Simulation summary

CoNiTi2O6 (space group R3) was studied in LDA (remark: doubtful: it includes the strain energy of another functional's geometry), where its formation enthalpy equals -2.37 eV atom⁻¹.